compound & symmetry & case & theory & calculated electronic band gap [eV] & measured \\
\hline
SrAu$_2$Sn$_2$ & P4/nmm & - & TPSS & 0.00 & - \\
LiGe$_2$P$_3$ & Imm2 & - & MS2 & 0.58 & - \\
V$_2$Ni$_3$ & Cmcm & - & r2SCAN meta-GGA & 0.00 & - \\
PbTi3O7 & P21/m & -2% uniaxial strain along [100] & HSE06 hybrid DFT & 3.27 & - \\
rhombohedral S & R$\bar{3}$ & at 0.5 GPa & r2SCAN+D3(BJ) & 2.15 & S (orthorhombic, Fddd) at ambient pressure: band gap = 2.6 eV \\
Fr3RbCu4 & Pmmm & -1% biaxial strain in the (001) plane & HSE06 hybrid DFT & 0.00 & - \\
MgHg$_2$Se$_3$ & P$\bar{3}$m1 & - & HSE06 hybrid DFT & 0.00 & - \\
Fe$_2$IrZn & Cmmm & spins 120° spiral & GGA-PBEsol & 0.00 & - \\
ScSiSe3 & R-3 & +4.5% biaxial strain in the (0001) plane, other dimensions held & HSE06+D3 & 2.19 & - \\
AlGeTaO6 & P42nm & +1% uniaxial strain along [001] & r2SCAN0 & 4.82 & - \\
GeHfO$_3$ & R3m & - & GW (G₀W₀@HSE06) & 5.52 & - \\
TiCoIrPt & P4$_2$22 & - & N12 & 0.00 & - \\
BaSrP2F10 & Imm2 & on the lattice of BaSrB2F10 & mBJ & 6.25 & - \\
In$_2$O$_3$ & Cmc2$_1$ & +3% biaxial strain in the (001) plane & HSEsol & 2.45 & unstrained In2O3 (bixbyite): band gap = 2.7 eV (approximate, at zone centre, ARPES) \\
PbGeSi & P-3m1 & -1.2% biaxial strain in the (0001) plane & HSE06 hybrid DFT & 0.00 & - \\
C$_9$H$_6$FNO$_3$Te & P$\bar{1}$ & - & HSE12s & 2.58 & - \\
MgAs$_4$O$_8$ & P$\bar{1}$ & - & HSE06 hybrid DFT & 2.61 & - \\
In4Al2N3Sb3 & P3m1 & at 1 GPa & DFT-LDA & 0.00 & - \\
RuAgPtNiAl$_4$ & Pmmm & - & r2SCAN meta-GGA & 0.00 & - \\
monoclinic HfO$_2$ & P2$_1$/c & +4.5% shear strain between [010] and [001] & HSE06 hybrid DFT & 5.73 & unstrained HfO2 (monoclinic, P21/c): band gap = 5.7 eV \\
Ag$_2$CuAl$_5$ & Cmmm & -2.25% biaxial strain in the (010) plane & DFT-LDA & 0.00 & - \\
Rb2NaTa3O9 & P-3m1 & on the lattice of K2NaTa3O9 & GGA-PBEsol & 2.10 & - \\
Si$_4$CSn$_3$ & Cm & - & HSE06 hybrid DFT & 0.00 & - \\
In$_4$Ga$_2$N$_3$As$_3$ & P3m1 & +2.25% biaxial strain in the (0001) plane & r2SCAN-L & 0.00 & - \\